Simulation summary

formula; symmetry; system; functional; remark; ΔE_f [eV]
Ru4NbY3; P4/mmm; neutral Ru_Nb, 32-atom supercell, referenced to the pure elements; HSE06; doubtful: it includes the strain energy of another functional's geometry; 3.17